{"compound": "spinel zinc gallate", "system": "+1.5% biaxial strain parallel to (001), zero out-of-plane strain", "method": "r2SCAN", "computed min. direct gap [eV]": 3.143}